First-principles data

At the PET-OMat-S+D3(BJ) (machine-learned potential) level, K3ScCl6 (Fm-3m) shows a volume of 30.9 Å³/atom.